* the gas-phase reaction Fe(acac)3 + HF → FeF(acac)2 + Hacac, acac: acetylacetonato: transition-state theory on ωB97M(2)//ωB97M-V (remark: not checked against measurements; a ground state's spin is unsure; the barrier from the reactants' complex may be much higher) log10 of the reaction frequency per molecule (s⁻¹) in 100 Pa of co-reactant at 200 °C -3.0, log10 of the reaction frequency per molecule (s⁻¹) in 100 Pa of co-reactant at 300 °C -2.3, log10 of the reaction frequency per molecule (s⁻¹) in 100 Pa of co-reactant at 400 °C -1.7
* the gas-phase dissociative ionization e⁻ + Mo(C2Me2)(CO)4 → Mo(C2Me2)(CO)3 + CO⁺ + 2 e⁻, C2Me2: 2-butyne: r2SCAN-D4//ωB97X-D3(BJ) (remark: not checked against measurements) thermochemical threshold at 0 K 15.61 eV
* the reaction Mo(NH2)(CO)* → Mo(NH)(CO)* + H* on Mo/N-terminated β-Mo2N(001): optB88-vdW//rev-vdW-DF2 (remark: this method puts whole depositions too far uphill) reaction energy E<sub>rxn</sub>, non-interacting separate adsorbates 0.08 eV
* the gas-phase oxygen transfer Ru(dmbd)(CO)2 + N2O → RuO(dmbd)(CO)2 + N2, dmbd: 2,3-dimethylbutadiene: ωB97X-D3(BJ) ΔS<sub>r</sub>(T = 298 K, P = 1 bar) 5.0 J/(mol K), ΔZPE of reaction -7.4 kJ/mol
* gaseous SiCl(NCO), name: chloro(isocyanato)silicon: ωB97M-V//ωB97X-D3(BJ) (remark: not checked against measurements) first vertical ionization energy 9.85 eV, adiabatic ionization energy (AIE) 9.36 eV, vertical EA 0.80 eV, electron affinity (adiabatic) 1.10 eV, anion vertical electron detachment energy (VEDE) 1.33 eV
* Cs + Ta system (two neutral atoms in free space), lowest state identified, atoms colliding head-on, vs. initial relative kinetic energy: scalar-relativistic CCSD(T) (remark: not checked against measurements; lacks spin-orbit coupling, which matters here; less sure, as one determinant describes the pair poorly) distance of closest approach r<sub>0</sub> at E = 3 eV 2.179 Å, distance of closest approach r<sub>0</sub> at E = 10 eV 1.883 Å
* amorphous phase of InGaZnO<sub>4</sub> (3 K/ps quench), In atom (neighbours O at 2.07, 2.08, 2.14, 2.21, 2.38 and 2.38 Å; nearest metal Zn at 3.07 Å; 2.69 Å from the defect) at interstitial H (charge +1; as a hydroxyl; nearest metals Ga at 2.5 Å, Ga at 2.5 Å, In at 2.7 Å, In at 2.7 Å and In at 3.0 Å): LAK on r2SCAN geometries (remark: such values missed their lab check, which had only other elements; a learned potential made the glass) ¹¹⁵In quadrupolar coupling constant C_Q 289 MHz, EFG tensor asymmetry 0.28
* RuHfGe (P-62m), r²SCAN geometry: r2SCAN + Boltzmann transport with a constant relaxation time (remark: this method missed its lab check on Hall coefficients for a constant mean free path; a component's sign depends on the scattering that is assumed; so anisotropic that a polycrystal's value can lie far from the mean) ordinary R<sub>H</sub> at 295 K (H ∥ a, low-field limit, negative if electron-like) 0.582 ×10⁻¹⁰ m³/C, low-field ordinary Hall coefficient R<sub>H</sub> at 295 K for B ∥ c -14.8 ×10⁻¹⁰ m³/C, direction-averaged initial slope dρ_H/dB of the ordinary Hall resistivity at 295 K (negative if electron-like) -4.53 ×10⁻¹⁰ m³/C
* benzotriazole adsorbed on bare Si(100), with buckled dimers (p(2×2)), adsorbed as the whole molecule, 0.85 per square nanometre: r2SCAN+rVV10 in VASP (remark: this method missed its lab check) adsorption energy E<sub>ads</sub> (negative = exothermic) -2.25 eV
* t-hafnium oxide, As at the O position: DD-RSH-CAM (remark: an unsure finite-size correction; this method missed its lab check) ε(7+/5+) − E<sub>v</sub> 4.05 eV, E<sub>c</sub> − ε(7+/5+) 3.27 eV
* gaseous Ta(CH2Ph)Cl4⁺, doublet, cation of: (benzyl)tetrachlorotantalum: ωB97X-D3(BJ) Hirshfeld charge on Ta 0.64 e, Hirshfeld charge on the benzyl ligand 0.50 e, lowest net atomic charge on Cl from Hirshfeld population analysis -0.06 e, most positive stockholder (Hirshfeld) charge of any Cl atom -0.01 e, integrated spin density on the Ta atom (Hirshfeld partitioning) 0.17, Hirshfeld spin population on the benzyl ligand 0.72
* A-lanthanum oxide, Ce at the La position: DD-RSH-CAM (remark: less sure for a partly filled d or f shell; r2SCAN misplaces the host's 4f levels; the host's gap may be too wide; not checked against measurements) ε(1+/0) − E<sub>v</sub> 3.53 eV, donor ionization energy (1+/0) 2.75 eV, acceptor ionization energy (0/1-) 5.76 eV, E<sub>c</sub> − ε(0/1-) 0.52 eV
* O vacancy near an interface of the HfO<sub>2</sub>/SiO<sub>2</sub>/Si(001) stack, 4.5 Å into the amorphous HfO2 from interface 2, the first interface of SiO2 with HfO2, total charge +1, reaction: H in the O vacancy → the vacancy + H on a nearby anion: HSE06 + transition-state theory with a kT/h prefactor (remark: one path at one site in one model; not checked against measurements) decadic logarithm of the forward rate constant in 1/s, corrected for zero-point energy, at 125 °C -11.0, decadic logarithm of the forward rate constant in 1/s, corrected for zero-point energy, at 400 °C -1.0, log10 k_−1 (k_−1 in s⁻¹, reverse step, ZPE-corrected) at 125 °C 7.4, log10 k_−1 (k_−1 in s⁻¹, reverse step, ZPE-corrected) at 400 °C 9.9
* amorphous SiO<sub>2</sub> with 4.1 OH/nm², band of the twist of SiH2 bonded to two O (mixed with the symmetric Si-O stretch of O bonded to two Si; motion of the slab's own bonds; one mode per cell) at the reacting site after the step O-H* + O-SiH3* → (O)2SiH2* + H2 (earlier: SiH3(NiPr2) binds at O-H and loses NiPr2 as HNiPr2), cell area 1.5 nm²: rev-vdW-DF2 (remark: not checked against measurements; one small patch, and a learned potential made the glass; the product may have lower forms; less sure, as it couples to atoms that were held) integrated IR absorption intensity per cell, polarised along the surface normal 0.1 km/mol
* ScF<sub>3</sub>(100) (6-fold coordinated site), reaction Sc* + 3 F* + 3 CH4(g) → Sc vacancy + Sc(CH3)3(g) + 3 HF(g) at a top Sc atom (originally bonded to 6 F), 1.62 nm² surface cell: r2SCAN+rVV10 (remark: this method missed its lab check on which materials etch; includes a rearrangement of the surface; the vacancy's form may be peculiar to r2SCAN+rVV10) net reaction energy per atom removed 12.72 eV
* cubic scandium oxide (Ia-3), Sn at the Sc position, site 8a, first coordination shell 6 × O, average site–O distance 2.12 Å: G0W0 from r2SCAN + r2SCAN relaxation energies (remark: the host's gap may be too narrow; not converged with the cell's size; not checked against measurements) ε(1+/1-) − E<sub>v</sub> 4.71 eV
* the third transition state in the aqueous cleavage of the Si-N bond of Si(NH2)2F-NHSiH3 (a cluster model of silicon nitride) by water (helped by ethylenediamine), 3 further explicit waters, etchant at 1 mol/L, associative path; at this point: H transfer: ωB97M-V/SMD//B3LYP-D4 Si-N WBO (bond to leaving group) 0.50, intrinsic atomic orbital (IAO) charge on the Si center 1.78 e, IAO charge q(N) of the leaving atom -1.06 e
* In single atom on free-standing 1L h-BN with a four-atom vacancy cluster (one N plus three neighbours) whose 6 rim atoms are substituted by O: HSE06+rVV10 on r2SCAN+rVV10 geometries (remark: the same calculation in r2SCAN+rVV10 missed its lab check) maximum binding energy over all sites, relative to the free atom (positive = bound) 0.43 eV, energy of the transition state for crossing the sheet, with the free atom as zero 0.46 eV, relative energy of the deepest site (zero: adatom on pristine sheet) -0.13 eV, transition-state energy of through-layer migration, adatom on the pristine layer as reference 0.77 eV
* InP (indium phosphide), P-on-In antisite defect, charge state 0: r2SCAN (remark: such values missed their lab check, which had only other elements; one k-point can split like atoms by about 0.3 eV) initial-state P 2p core-level shift ΔE<sub>B</sub> with respect to the perfect crystal for the atom at 0.7 Å from the defect centre 1.54 eV, initial-state E<sub>B</sub>(defective) − E<sub>B</sub>(pristine) for P 2p, averaged over 3 atoms 2.2 Å from the defect center 0.62 eV, initial-state P 2p core-level shift ΔE<sub>B</sub> with respect to the perfect crystal for the atom at 2.9 Å from the defect centre -0.60 eV, initial-state E<sub>B</sub>(defective) − E<sub>B</sub>(pristine) for In 3d, averaged over 3 atoms 3.7 Å from the defect center 0.01 eV, initial-state E<sub>B</sub>(defective) − E<sub>B</sub>(pristine) for In 3d, averaged over 2 atoms 4.2 Å from the defect center 0.21 eV, initial-state E<sub>B</sub>(defective) − E<sub>B</sub>(pristine) for P 2p, averaged over 3 atoms 4.4 Å from the defect center -0.02 eV
* interstitial hydrogen in amorphous indium gallium zinc oxide (In:Ga:Zn = 2:1:3), N = 162 atoms, sample 2: HISS (remark: a learned potential made the glass; the activation energy is too high, to judge by measurements) activation energy for long-range migration out of the deepest trap site, charge +1 1.22 eV
* HF* on N-precovered Ru(0001), 5.9 N nm⁻², surface cell area 1.02 nm²: rev-vdW-DF2 net QTAIM charge on the adsorbate -0.01 e, Δφ on adsorption -0.10 eV, largest harmonic frequency of the adsorbed species 3463 cm^-1
* the reaction Al(N(CH3)2)I2* → Al(N(CH3)2)I* + I* on Al/Sc-terminated Al3Sc(111): rev-vdW-DF2 (remark: this method missed its lab check) E<sub>TS</sub> − E<sub>IS</sub>, with the adsorbed reactant as initial state 0.11 eV, transition-state energy referenced to the vapor-phase reactant -2.28 eV
* Ge (germanium) (Fd-3m), relaxed [111] tensile loading at a fixed hydrostatic pressure of 8 GPa, with the pressurized crystal as the stress and strain reference: PBEsol (remark: not checked against measurements) ideal tensile strength (first maximum of the true stress) 19.0 GPa, critical engineering strain ε<sub>c</sub> at peak tensile stress 18.7 %
* substitutional Pt at the Al site 4.3 Å below the Al/Rh-terminated RhAl(110) surface: rev-vdW-DF2 height of the platinum atom over the uppermost atoms of the pristine surface -4.29 Å, shift of Pt from its lattice site 0.02 Å, closest platinum–rhodium contact distance 2.64 Å, closest platinum–aluminum contact distance 2.94 Å, net charge on platinum (Bader partitioning) -0.65 e, maximal displacement magnitude among host atoms 0.12 Å
* zinc blende Al0.67Sc0.33N with Mg on 8.33% of the cation sites and O on 8.33% of the anion sites, stress-free, one quasi-random Al28Sc16Mg4N44O4 cell: r2SCAN (remark: not checked against measurements) cell parameter a 4.556 Å
* gas-phase reaction Ru(tBu-amd)2(CO)2 → Ru(tBu-amd)2(CO) + CO, tBu-amd: N,N'-di-tert-butylacetamidinato: a collision-limit estimate on ωB97M-V//PBE0-D3(BJ) (remark: not checked against measurements) upper-limit estimate of log10(k<sub>∞</sub> / s⁻¹) at T = 200 °C 0.8, upper-limit estimate of log10(k<sub>∞</sub> / s⁻¹) at T = 300 °C 4.0, upper-limit estimate of log10(k<sub>∞</sub> / s⁻¹) at T = 400 °C 6.2
* gas-phase reaction BCl2I → BClI + Cl: a collision-limit estimate on CCSD(T)//PBE0-D3(BJ) (remark: not checked against measurements) upper-limit estimate of log10(k<sub>∞</sub> / s⁻¹) at T = 200 °C -35.7, upper-limit estimate of log10(k<sub>∞</sub> / s⁻¹) at T = 300 °C -26.5, upper-limit estimate of log10(k<sub>∞</sub> / s⁻¹) at T = 400 °C -20.0
* surface-hydroxylated m-ZrO<sub>2</sub>(-111) (4.5 OH_br/nm²), surface Zr atom (bonded to 6 O, and to F of the adsorbate; 1.5 Å below the adsorbate-free surface's top heavy atom; one of 2 alike) beside reacted ClF3 (split into ClF (on O) and 2 × F (on Zr)), at a coverage of 0.75/nm²: PBEsol ΔSCF on r2SCAN+rVV10 geometries (remark: its lab check passed, but had no case like this; its calibration, in a metal, may not carry over; other products may be lower; less sure for a transition metal in a compound) Zr 3d5/2 BE (vs. E<sub>vac</sub> of the adsorbate-free surface, one-point calibration to experiment) 185.91 eV
* adsorbed H atom on B-precovered Ir(111), B precoverage 23.6 × 10¹⁴ cm⁻², surface cell area 1.61 nm²: rev-vdW-DF2 (remark: the search may have missed a lower arrangement of the layer) nearest-neighbour H_ads–B_surf distance 1.33 Å
* pristine W(110), reaction [C5H7O2]* + Mo(MeCp)(CO)2(NO) → [C5H7O2]Mo(MeCp)(CO)(NO)* + CO (Mo(MeCp)(CO)2(NO) = dicarbonyl(methylcyclopentadienyl)(nitrosyl)molybdenum) at a full inhibitor layer of acetylacetone (enol) (bound by Hacac → C5H7O2* + ½ H2; 2.7 per nm²), 1.48 nm² supercell: rev-vdW-DF2//r2SCAN+rVV10 (remark: not checked against measurements; a spectator ligand has slipped on or left its metal; an unconfirmed saddle) E<sub>TS</sub> relative to the separated reactants 2.14 eV, activation barrier from the adsorbed state 2.63 eV
* amorphous indium gallium zinc oxide with an atomic ratio of In:Ga:Zn = 2:1:2, Zn atom (with a share of the trapped electrons; neighbours O at 1.97, 2.02 and 2.19 Å; nearest metal Ga at 2.55 Å; 1.58 Å from the defect) at an O vacancy (charge 0; the missing O was bonded to 1 In, 1 Ga and 1 Zn; nearest metals Ga at 1.5 Å, Zn at 1.6 Å, In at 2.2 Å, Zn at 3.3 Å and Zn at 3.4 Å): r2SCAN (remark: such values missed their lab check; a learned potential made the glass) C_Q(⁶⁷Zn) 19.8 MHz, EFG tensor asymmetry 0.53
* La<sub>5</sub>B<sub>2</sub>N<sub>6</sub> (C2/m), relaxed using the r2SCAN functional, b the shortest axis and a the longest: r2SCAN + Boltzmann transport with a constant mean free path (remark: not checked against measurements) transverse orbital magnetoresistance Δρ/ρ at Bλ = 100 T nm (averaged over three axes) 0.39 %, transverse orbital magnetoresistance Δρ/ρ at Bλ = 1000 T nm (averaged over three axes) 29 %, orbital Δρ<sub>∥</sub>/ρ<sub>0</sub> averaged over three axes at Bℓ = 100 T·nm 0.053 %, orbital Δρ<sub>∥</sub>/ρ<sub>0</sub> averaged over three axes at Bℓ = 1000 T·nm 3.3 %